La3Sn (Pm-3m)
functional: DFT-r2SCAN
saturation magnetic polarisation Js: 0.074 T
spin polarization of the density of states at the Fermi level: -8 %

tetragonal Sc4MgCo3 (No. 123)
functional: DFT-r2SCAN
saturation magnetic polarisation Js: 0.095 T
spin polarization of the density of states at the Fermi level: 57 %

Pb2VO(SeO3)3 (P21/c)
functional: r²SCAN+U
saturation magnetic polarisation Js: 0.049 T

tetragonal Mn2FePd5 (No. 139)
functional: DFT-r2SCAN
saturation magnetic polarisation Js: 0.49 T
spin polarization of the density of states at the Fermi level: 57 %

hexagonal YbAgSi (No. 189)
functional: DFT-r2SCAN
saturation magnetic polarisation Js: 0.090 T
spin polarization of the density of states at the Fermi level: -73 %

monoclinic ZrCrMn (No. 6)
functional: DFT-r2SCAN
saturation magnetic polarisation Js: 0.004 T
spin polarization of the density of states at the Fermi level: -23 %

ScCrAsO6 (P42nm)
functional: r²SCAN+U
saturation magnetic polarisation Js: 0.26 T

brownmillerite Sr2Mn2O5 (No. 46)
functional: r²SCAN+U
saturation magnetic polarisation Js: 0.39 T